lithium nickel dioxide (LiNiO₂) (C2/m) (temperature: 300) was studied in Boltzmann equation in PET-OMat, on a structure that the potential relaxed and DFT didn't, where its directionally averaged lattice contribution to the thermal conductivity at 300 K (MLFF + BTE) equals 10.00 W/m·K, its phonon thermal conductivity in the direction of highest conductivity at 300 K from Boltzmann transport calculations with an ML potential equals 16.12 W/m·K, its lattice thermal conductivity along the least conductive direction at 300 K (BTE, machine-learned potential) equals 4.08 W/m·K, its κL,max/κL,min at 300 K (MLIP, BTE) equals 3.95, its directionally averaged lattice thermal conductivity κL of the isotopically pure crystal at 300 K from the phonon BTE with an ML potential equals 10.20 W/m·K and its average phonon broadening relative to mode frequency at 300 K from the BTE with a machine-learning force field equals 3.11 %.